monoclinic As3Nb8P5 [Cm] was studied in PBE (remark: doubtful: the average over energy may be far from the value at the Fermi level itself, and can even change the other way), where its N(E) within ~0.4 eV of EF equals 0.290 states/eV per atom.

beta-pyrochlore CsO6Os2 (at a pressure of 3 GPa) was studied in PBEsol, where its N(E) within ~0.4 eV of EF equals 0.579 states/eV per atom.

orthorhombic AlBiGaInSb4 [Aem2] (ε_biax = -3% in the (100) plane, all other strains zero) was studied in PBEsol, where its N(E) within ~0.4 eV of EF equals 0.273 states/eV per atom, its strain energy per atom equals 19.76 meV atom⁻¹ and its average in-plane stress (σxx + σyy)/2 (tensile > 0) equals -3.247 GPa.

Within LAK, tetragonal F6MnNaV [P42nm] (ε_biax = +1% in the (001) plane, all other strains zero) (remark: doubtful: the run may have ended in a false, metastable or unconverged electronic or spin state) is found to have a N(E) within ~0.4 eV of EF of 0.343 states/eV per atom and a spin polarization ratio near the Fermi energy of 100 %.

tetragonal GeSi9TaW4 [I4mm] (-0.5% (001) biaxial strain) was studied in PBE, where its N(E) within ~0.4 eV of EF equals 0.198 states/eV per atom, its strain energy per atom equals 1.037 meV atom⁻¹ and its average in-plane stress (σxx + σyy)/2 (tensile > 0) equals -2.357 GPa.

monoclinic Al2CuTi3 [P2/m] (+6.75% [001]/[010] shear strain) was studied in PBEsol, where its N(E) within ~0.4 eV of EF equals 0.961 states/eV per atom, its strain energy per atom equals 13.95 meV atom⁻¹ and its τ_shear equals 4.349 GPa.

Within PBE, hexagonal C2SiTa3 [P63/mmc] (-1.5% (0001) biaxial strain) is found to have a N(E) within ~0.4 eV of EF of 0.431 states/eV per atom.

trigonal Si11Sn [P3m1] was studied in r2SCAN (remark: doubtful), where its N(E) within ~0.4 eV of EF equals 0.055 states/eV per atom.